Simulation summary

- calcium manganese oxide(100) surface in Pnma, orthorhombic, film 5.4 angstroms in thickness: GGA-PBE (remark: not the ground state) largest spin moment on one atom 2.224 μB
- beta-SbO2 in C2/c: GGA-PBEsol energy of formation -1.41 eV per atom [lab value: Sb2O4 (phase not stated): formation enthalpy -907.5 kJ/mol (298 K)]